Within optB86b-vdW, a parallel BN bilayer along the Ab Bc → Ab Ca sliding path (under a normal load of 4 GPa, stacking sequence read from the bottom, uppercase = anion) (remark: not checked against measurements) is found to have a unit-cell parameter frozen at the single-layer value of 2.510 angstrom, a shift in the vacuum electrostatic potential step, Δ(V_above − V_below) of -499.5 mV, a switchable out-of-plane polarization P_2D (half the absolute change in dipole per area) of 2.211 pC/m, a 2D elastic stiffness constant C11 of the monolayer of 289.3 N/m and a 2D elastic stiffness constant C12 of the monolayer of 63.8 N/m.